Computed values

Calculations on a sheet of GaSbSe3 with optB86b-vdW yield a direction-averaged hole mass mh (harmonic mean) of 0.418 mₑ.
With PBEsol, we obtain for Ga2PAs (Cm) (-1.6% uniaxial strain along [001]) a direction-averaged hole mass mh (harmonic mean) of 0.184 mₑ, a strain energy of 1.883 meV per atom and a uniaxial stress σ (positive in tension) of -1.666 GPa.
With LDA, we obtain for Ga2TeSe (P3m1) (remark: doubtful: the gap is so narrow that the bands may be inverted) a direction-averaged hole mass mh (harmonic mean) of 0.090 mₑ.
With r2SCAN+D3(BJ), we obtain for ruthenium tetroxide (C2/c) (at 2 GPa) (remark: doubtful) a direction-averaged hole mass mh (harmonic mean) of 1.969 mₑ.
With PBE, we obtain for Li2Co3TaO8 (R-3m) a direction-averaged hole mass mh (harmonic mean) of 2.708 mₑ, a shear modulus (VRH average) of 63.76 GPa, a VRH Young's modulus of 165.5 GPa, a C11 of 237.5 GPa and a C12 of 99.56 GPa.
Calculations on Sr2ZrHfO6 (Fm-3m) with PBEsol (remark: doubtful) yield a direction-averaged hole mass mh (harmonic mean) of 1.250 mₑ.
Calculations on CsRbPb2Cl6 (P4/mmm) with PBEsol yield a direction-averaged hole mass mh (harmonic mean) of 0.179 mₑ.
With PBEsol+D3, we obtain for GaAl2PAs2 (P3m1) (+1.5% strain along [0001], no Poisson relaxation) a direction-averaged hole mass mh (harmonic mean) of 0.188 mₑ, a strain energy of 2.296 meV per atom and a uniaxial stress σ (positive in tension) of 2.260 GPa.
Calculations on K2CuBiCl6 (Fm-3m) with PBE yield a direction-averaged hole mass mh (harmonic mean) of 0.496 mₑ.
Calculations on Cs4SnGeBr12 (R-3m) (under +3.38% shear between [1-100] and [0001]) with PBEsol (remark: doubtful) yield a direction-averaged hole mass mh (harmonic mean) of 1.210 mₑ.
Calculations on Nb2Mo2O11 (R-3m) with r2SCAN+D3(BJ)-ATM (remark: doubtful) yield a direction-averaged hole mass mh (harmonic mean) of 2.257 mₑ.
Calculations on GeSi3O8 (P2/m) (biaxially strained by +2% in the (001) plane) with PBEsol yield a direction-averaged hole mass mh (harmonic mean) of 1.313 mₑ.